Simulation summary

Task: estimate the PET-OMAD-S (machine-learned potential) result for ordered InSb0.75As0.25 in P-43m.
Answer: volume per atom 33 Å³/atom

Q: What does DFT (PBE) give for YScAl4N6 in Cm (+1.5% biaxial strain parallel to (001))?
A: The electron band mass is 0.42 m_0.